First-principles data

| crystal | symmetry | system | theory | remark | E_surf [J/m2] |
|---|---|---|---|---|---|
| Cs2NaSbCl6 double perovskite | - | (331) surface plane | r2SCAN+rVV10 | perhaps lowered by a distortion | 0.3 |
| strontium gallate | P63 | (0001) surface plane | r2SCAN | may be polar | 1.2 |
| GeAs3S6 | R3 | (01-18) surface | r2SCAN+rVV10 | - | 0.2 |
| α-germanium selenide | - | (201) surface plane | r2SCAN+D4 | - | 0.3 |
| MgAg5 | P-62m | (10-10) surface | r2SCAN | - | 1.1 |
| Mg7Pt2Au2 | Imm2 | (011) surface | r2SCAN | - | 1.0 |
| In2BP3O12 | P63/m | (0001) surface plane | r2SCAN | - | 0.8 |
| vaterite-type gadolinium borate | C2/c | (010) surface plane | r2SCAN | - | 0.9 |
| Ga2AlP3 (gallium aluminum phosphide) | I-4m2 | (100) surface plane | r2SCAN | - | 1.0 |
| Sc3AsS2 | Immm | (010) surface plane | r2SCAN | - | 0.7 |
| Cr2Ta2O11 | R-3m | (0001) surface, no spin | r2SCAN | - | 0.1 |
| intermetallic Mn7Fe | Im-3m | (321) surface plane | r2SCAN | - | 1.9 |
| 1T-molybdenum disulfide | - | (10-12) surface plane | r2SCAN+rVV10 | perhaps lowered by a distortion | 0.3 |
| Mn3Co4Si (manganese cobalt silicide) | I4/mmm | (100) surface plane | r2SCAN | - | 2.4 |
| Sr2Pt8P (strontium platinum phosphide) | Amm2 | (010) surface plane | r2SCAN | - | 1.5 |
| Hf3ZrN4 | R-3m | (01-18) surface | r2SCAN | - | 1.6 |
| Cs2TeS2 | Cmc21 | (101) surface plane | r2SCAN+rVV10 | - | 0.3 |
| BaSrMgP2 | Cmc21 | (130) surface | r2SCAN+rVV10 | - | 0.7 |
| HfZr2 | P6/mmm | (11-20) surface | r2SCAN | - | 2.0 |
| intermetallic Pd5Ag4 | I4/mmm | (100) surface plane | r2SCAN | - | 1.5 |
| Ti2Nb2C3 | C2/m | (31-1) surface | r2SCAN | - | 2.0 |
| CuCd2GaS4 (copper cadmium gallium sulfide) | Cm | (010) surface plane | r2SCAN | - | 0.3 |
| HfZr3N2 (hafnium zirconium nitride) | Amm2 | (131) surface plane | r2SCAN | - | 2.3 |
| GaSi3C3N | Pm | (010) surface plane | r2SCAN | may be polar | 2.8 |
| intermetallic ZrMo7 | P4/mmm | (103) surface plane | PBEsol | - | 3.2 |
| RhBe | Pm-3m | (110) surface | r2SCAN | - | 2.4 |
| BeHgGe2As4 | I-4 | (101) surface plane | r2SCAN | may be polar | 0.7 |
| SmPd2Ge (samarium palladium germanide) | Pnma | (100) surface plane | r2SCAN | - | 1.4 |
| Li2La2Si3 (lithium lanthanum silicide) | Cmcm | (001) surface plane | r2SCAN | - | 1.0 |
| Sr2Sb (strontium antimonide) | I4/mmm | (100) surface plane | r2SCAN+rVV10 | - | 0.6 |
| BeSnAsP | Cc | (31-1) surface plane | r2SCAN+rVV10 | - | 1.1 |
| 1T-ferrous chloride | - | (11-21) surface plane | r2SCAN+rVV10 | - | 0.3 |